Computed values

## monoclinic Al4Se3STe2 (C2, no. 5)
PET-MAD-S 1.6 (machine-learned potential) results
remark: doubtful: this method may have relaxed the cell to another structure than the given one; without LO-TO splitting
highest Γ-point phonon frequency: 385 cm^-1